| Compound | System | Theory | Remark | Log10 of the rate constant of crossing the barrier in s⁻¹ (100 °C) | Log10 of the rate constant of crossing the barrier in s⁻¹ (200 °C) | Log10 of the rate constant of crossing the barrier in s⁻¹ (300 °C) | Log10 of the rate constant of crossing the barrier in s⁻¹ (400 °C) |
|---|---|---|---|---|---|---|---|
| OH-covered a-SiO2 with 4.1 OH nm⁻² | reaction O-H* + O-VCl3* → (O)2VCl2* + HCl (later ligand exchange; following O-H* + VCl4 → O-VCl3* + HCl; the grafted V is bonded to one O and one OH of the surface), 1.45 nm² surface cell | transition-state theory on rev-vdW-DF2//r2SCAN+rVV10 | r2SCAN+rVV10 missed its lab check on barriers; one patch of a glass that a learned potential made | 3.7 | 5.5 | 6.8 | 7.6 |